Within HSE06, GaCd2NaSe3S (Cm) (remark: doubtful: it includes the strain energy of another functional's geometry) is found to have a ΔH_mix relative to NaCd2GaS4 (I-42m) and NaCd2GaSe4 (I-42m) of 2.197 meV per atom.